{"compound": "(001) Pb2RbI5 surface", "space_group": "I4/mcm", "system": "against: water", "method": "band alignment in G0W0 (on r2SCAN's bands)", "remark": "about 1.3 eV less on a face of like energy", "limiting margin for splitting neutral water by G0W0 at the most stable face [eV]": 1.00}
{"compound": "(110) HfRb2SI4 surface", "space_group": "P4/mmm", "system": "against: water", "method": "band alignment in G0W0 (on r2SCAN's bands)", "remark": "from the mean of two faces 0.8 eV apart; a learned potential puts a cut that couldn't be used 0.06 J/m² lower", "limiting margin for splitting neutral water by G0W0 at the most stable face [eV]": 0.42}